Calculated properties

Q: What does r²SCAN give for a Si dangling bond (backed by one Ge, one O and one Si) with added OH near the interface of SiO2 on Si0.5Ge0.5(001) strained to Si (0.7 Å into the Si0.5Ge0.5 from interface 2) (remark: one site in one model; shallow levels aren't counted; a lower structure may be missing)?
A: The equilibrium defect charge state across the full band gap of Si0.5Ge0.5 is 0.00 e.

Q: What does HISS give for Ge on Si's site near the interface of pseudomorphic Si0.5Ge0.5 on Si(001) (Si side of interface 1, 2.0 Å in, site bound to 4 Si) (remark: one site in one model; shallow levels aren't counted)?
A: The equilibrium defect charge state across the full band gap of Si0.5Ge0.5 is 0.00 e.